First-principles data

Formula, Method, Remark, Result
P-6m2 InSe(0001) on Pnnm Bi2O2S(021), r²SCAN+rVV10 with HSE06 band edges, -, valence offset (film less substrate) -0.28 eV
stack of two Sb2Se3 monolayers, r²SCAN+rVV10, -, normal stiffness 41.6 GPa/nm; shear stiffness 17.2 GPa/nm; gap between the layers' outermost nuclei 2.832 Å
VNi2Ga contact to InAlAs2(001), DFT (r2SCAN), -, interface energy 0.39 J/m²
largely disordered CaMo on amorphous ZrO2 with 2 O/nm² between them, DFT (r2SCAN), a learned potential made the glass, work function of the parted electrode 2.929 eV; unrelaxed work of separation 3.660 J/m²
WB2(0001) on top of KCuO2(110), r²SCAN+rVV10, this method failed a lab check: work of separation, work of separation 5.25 J/m²
MnPt(110) on top of AlP(110), r²SCAN+rVV10, -, shortest distance across 2.33 Å; interface dipole -0.17 eV
AlSb(110)/CuGaTe2(110) interface, r²SCAN+rVV10, -, valence offset (film less substrate) -0.15 eV
Yb contact to F-terminated diamond(001), r²SCAN with HSE06 band edges, this method failed its lab check, electron barrier 0.32 eV; hole barrier 4.97 eV
a-Ge0.6Zr0.4O2/GaN interface, r²SCAN with hybrid band edges, a learned potential made the glass, hole barrier 1.667 eV
PdSn contact to InGaP2(001), r²SCAN with HSE06 band edges, this method failed its lab check, electron barrier 0.96 eV; hole barrier 0.77 eV
Ag(111) on a Co-terminated CoSi(111) (FeSi structure) substrate, r²SCAN+rVV10, -, work of separation 2.16 J/m²; work of adhesion (at most twice the metal's surface energy) 2.16 J/m²; contact angle 42 degrees; spacing 1.76 Å
Y3Si5 contact to H-terminated diamond(111), r²SCAN with HSE06 band edges, this method failed its lab check, electron barrier 4.41 eV; hole barrier 0.89 eV
ZrSiSe(001) on top of Y3TaO7(010), r²SCAN+rVV10, -, shortest distance across 2.04 Å; interface dipole 0.67 eV
BaW/a-Al2O3, DFT (r2SCAN), a learned potential made the glass, work function of the parted electrode 2.280 eV; unrelaxed work of separation 2.158 J/m²
P-3m1 La2O3(0001) on C2/c ZnSiO3(100), r²SCAN+rVV10, -, work of separation 1.28 J/m²; shortest distance across 1.86 Å; interface dipole -0.43 eV
monoclinic HfO2(11-1) on top of Ta(100), r²SCAN+rVV10, an idealized interface; this method failed its lab check, inverse interface capacitance with frozen ions -2.7 m²/F; added equivalent oxide thickness with frozen ions -0.9 Å